Computed values

PET-OMat-S (machine-learned potential) gives PtV8 (No. 139) a bulk modulus B of 190 GPa.
SevenNet-0+D3(BJ) (machine-learned potential) gives Cd2Zn3S4Se (No. 1) a transverse elastic wave velocity in the polycrystal of 2.099 km s⁻¹ and an elastic Debye temperature θD of 250.1 K.
r²SCAN predicts that Pd substituting for Rh in MnRh2S4 (I41/amd) (1 in 8) has a ΔE_sub of 1.19 eV.
PET-OMat-S (machine-learned potential) gives SnNi2La2 (No. 127) an elastic constant C44 of 27.55 GPa, a Poisson's ratio νH in the Hill approximation of 0.360, a longitudinal sound speed in the polycrystalline material of 3.538 km s⁻¹, a transverse elastic wave velocity in the polycrystal of 1.657 km s⁻¹ and an elastic Debye temperature θD of 196.6 K.
r²SCAN gives GaAl3Sb2As2 (No. 38) a heat of formation of -0.32 eV/atom.
PET-OMAD-S+D3(BJ) (machine-learned potential) gives a neutral Te vacancy (next to 1 In) in BiInTe3 (P-1) (30-atom cell, from the pure elements) an energy of formation of 0.51 eV.
HSEsol+SOC predicts that BiYLa (No. 139) has a DOS near EF (about ±0.2 eV) of 0.824 states/eV per atom.
LDA predicts that a neutral H interstitial in W3MoC2 (P2/m) (36-atom cell, from the pure elements) (remark: doubtful: it includes the strain energy of another functional's geometry) has an energy of formation of -0.09 eV.
PET-OMat-S (machine-learned potential) predicts that Ag2Ca4Sr(001) (No. 11) (8.2 Å slab) has a specific surface energy of 0.40 J/m^2.
PBEsol gives the (100) surface of Ir8In (I4/mmm) (8.2 Å film) an electron work function of 5.02 eV.
PBEsol gives CsRbMgI4 (I4mm) an average electron effective mass of 0.43 m_e.
rev-vdW-DF2 gives Fe substituting for Nb in NbMoSe2Te2 (P-6m2) (1 in 4) a DOS near EF (about ±0.4 eV) of 0.441 states/eV per atom.
PBEsol predicts that V2CrPd (Ama2) has a bulk modulus B of 194 GPa.
r²SCAN gives Fe4MoV5(110) (No. 123) (8.2 Å slab) (remark: doubtful) a specific surface energy of 2.46 J/m^2.
MACE-MPA-0 (machine-learned potential) gives Sr5S4Se(100) (No. 12) (12.3 Å slab) a specific surface energy of 1.04 J/m^2.
vdW-DF-cx gives a (10-10)-oriented film of Al6PdLa2 (about 10 Å thick, orientation given in the ordered crystal's axes, with indium in place of the outermost aluminum) an electron work function of 3.45 eV.